With r²SCAN+SOC, we obtain for trigonal Hf7TiZn2Ge2C4 in P3m1, trigonal (middle pair) a density of states within about 0.4 eV of the Fermi level of 0.397 states/eV per atom.

Calculations on Co-site Mn (MnCo) in tetragonal LaCoIn5 in P4/mmm, tetragonal (1 in 4) with r²SCAN+rVV10 (remark: doubtful) yield a density of states within about 0.4 eV of the Fermi level of 0.466 states/eV per atom, a spin polarisation near the Fermi level of 4.38 %, a net spin moment of the cell of 2.225 μB and a largest spin moment on one atom of 3.766 μB.

With vdW-DF, we obtain for Sn-site Bi (BiSn) in orthorhombic SrIr2GaSn in Cmme, orthorhombic (1 in 6) a density of states within about 0.4 eV of the Fermi level of 0.450 states/eV per atom.

Calculations on a neutral Li interstitial (Li_{i}) in rhombohedral LaYBi2 in R-3m, rhombohedral (28-atom cell) with DFT-HSE06 yield a density of states within about 0.4 eV of the Fermi level of 0.141 states/eV per atom.

Calculations on TaTiNb16 in C2/m with DFT-PBEsol yield a density of states within about 0.4 eV of the Fermi level of 1.426 states/eV per atom and an energy of mixing from TaNb8 and TiNb8 in the I4/mmm structure of -0.640 meV/atom.

With HISS, we obtain for a neutral vacant Cu site (VCu) in monoclinic Pt3Cu2Al10 in C2/m, monoclinic (45-atom cell) a density of states within about 0.4 eV of the Fermi level of 0.298 states/eV per atom.

With DFT-PBEsol, we obtain for Zr-site Ta (TaZr) in orthorhombic HfZr2TiSi8 in Amm2, orthorhombic (25% Ta) a density of states within about 0.4 eV of the Fermi level of 0.325 states/eV per atom.

Calculations on B-site C (CB) in monoclinic Mg2B in C2/m, monoclinic (1 in 18) with r²SCAN-L yield a density of states within about 0.4 eV of the Fermi level of 0.298 states/eV per atom.

With DFT-HSE06, we obtain for a neutral vacant In site (VIn) (6-fold site) in monoclinic Au3In4 in C2/m, monoclinic (28-atom cell) a density of states within about 0.4 eV of the Fermi level of 0.344 states/eV per atom.

Calculations on Zr6Bi2SbO6 in Fmmm with optB88-vdW yield a density of states within about 0.4 eV of the Fermi level of 0.328 states/eV per atom.

With HSE12, we obtain for a neutral vacant Zn site (VZn) in orthorhombic Pd8Zn2As in Immm, orthorhombic (33-atom cell) a density of states within about 0.4 eV of the Fermi level of 0.256 states/eV per atom.

With r²SCAN-L, we obtain for hexagonal MgYZn4 in P6/mmm, hexagonal a density of states within about 0.4 eV of the Fermi level of 0.470 states/eV per atom.